Calculated properties

With HSE06+D3(BJ), we obtain for a sheet of NpO2F2 (space group R-3m) (1 layer) a net magnetization of 0.20 μB/atom. With OFR2, we obtain for TiTaO4 (space group P2/c) a net magnetization of 0.17 μB/atom. With DFT-HSE06, we obtain for ThNp3O4Se4 (space group I4mm) a net magnetization of 0.75 μB/atom. Calculations on DyVO4 (space group I41/amd) with DFT-r2SCAN yield a net magnetization of 0.83 μB/atom. With DFT-HSE06, we obtain for Mg2Cu2HfSiO8 (space group C2/m) a net magnetization of 0.14 μB/atom. Calculations on the (100) surface plane of NiNbO4 (space group C2/m) (11.4-Å-thick slab) with r2SCAN+rVV10 yield a net magnetization of 0.17 μB/atom. With HSE12, we obtain for the (100) surface plane of UCu2Ge2 (space group I4/mmm) (4.0-Å-thick slab) a net magnetization of 0.64 μB/atom. Calculations on the (101) surface plane of Ni5Cu (space group P4/mmm) (4.8-Å-thick slab) with DFT-r2SCAN yield a net magnetization of 0.67 μB/atom. With DFT (LDA), we obtain for the (110) surface plane of MnAu2Ga (space group Fm-3m) (6.7-Å-thick slab) a net magnetization of 1.04 μB/atom. With DFT-r2SCAN, we obtain for Co5Cu (space group P-6m2) a net magnetization of 1.49 μB/atom. With DFT (LDA), we obtain for a sheet of HfZrVS6 (space group P312) (1 layer) a net magnetization of 0.11 μB/atom. Calculations on Nb7Fe6 (space group R-3m) with r2SCAN+rVV10 yield a net magnetization of 0.96 μB/atom. Calculations on KSmS2 (space group R-3m) with DFT-PBEsol yield a net magnetization of 1.25 μB/atom. With WC, we obtain for the (010) surface plane of Ag2Cr2SiS6 (space group C2/m) (5.1-Å-thick slab) (remark: not the ground state) a net magnetization of 0.55 μB/atom. Calculations on CoNiCu2 (space group P3m1) with DFT-r2SCAN yield a net magnetization of 0.63 μB/atom. Calculations on BaIrPtO6 (space group P312) with DFT-HSE06 yield a net magnetization of 0.33 μB/atom.